Calculated properties

formula, system, method, remark, "segregation energy from its most stable form, which pushes one Co off its site into an interstice, in bulk CoSi2 (negative if bound) (most stable site) [eV]"
interstitial N at the coincidence interface of Si-terminated CoSi2(111) with two sheets of graphene, "one solute atom per 1.10 nm², matched at 3:7 surface cells, rotated by 10.9°, graphene strained by 0.1% and 0.1%", r2SCAN+rVV10, "not checked against measurements; an idealized interface, with no sites tried inside the graphene", -1.18